## Cu2 S2 Se2 W1 (#3), uniaxial strain ε = +1.5% along [010]
rev-vdW-DF2 results
V/N: 22.9 Å³/atom

## Ga1 Mn1 Pt1 (#194), (0001)-plane biaxial strain: -2.4%
SevenNet-0 (machine-learned potential) results
energy difference ΔE with respect to the unstrained lattice: 14.20 meV/atom
mean biaxial stress (tension positive): -6.762 GPa